{"compound": "(100) ordered Zr0.5Ti0.5Sn surface", "space_group": "Pmn2_1, no. 31", "system": "8.5 Å slab", "method": "PBE", "density of states within about 0.2 eV of the Fermi level [states/eV per atom]": 0.844}
{"compound": "Ga2AlN3", "space_group": "Cm, no. 8", "system": "neutral nitrogen-site vacancy (site 3 of 6), supercell size: 36 atoms, reference: pure elements", "method": "r2SCAN+D4", "remark": "doubtful: it includes the strain energy of another functional's geometry", "defect formation energy [eV]": 4.50}
{"compound": "orthorhombic tridymite (SiO2)", "space_group": "C222_1, no. 20", "method": "PBE", "remark": "doubtful: it includes the strain energy of another functional's geometry", "energy of formation [eV per atom]": -2.71, "measured": "SiO2 (phase not stated): formation enthalpy -3.147 eV/atom (298 K)"}
{"compound": "KFeSe2", "space_group": "C2", "system": "neutral Fe vacancy, 32-atom cell", "method": "r2SCAN", "mean outward shift of the defect site's first shell of neighbours [Å]": -0.144, "largest shift of a host atom [Å]": 0.695}
{"compound": "ordered K0.5Na0.5H", "system": "slab model of the (110) surface, approx. thickness: 10 Å, orientation: {100} (parent cubic basis)", "method": "HSE06@PBE", "electron affinity [eV]": 0.68}
{"compound": "(010) ordered Rb0.4K0.6Cl surface", "space_group": "C2/m, no. 12", "system": "8.0 Å slab", "method": "PBEsol", "mean distance to the nearest neighbour [Å]": 3.216, "distance between the film's outermost nuclei [Å]": 5.498, "shortest distance between two atoms [Å]": 3.127}
{"compound": "(100) ordered AgI0.5Br0.5 surface", "space_group": "P4/nmm, no. 129", "system": "6.4 Å slab", "method": "PBE", "surface energy [J/m²]": 0.11}
{"compound": "LiAg3Cl4", "space_group": "C2/m", "system": "(100) surface, 19.1 Å film", "method": "PBE", "surface energy [J/m²]": 0.22}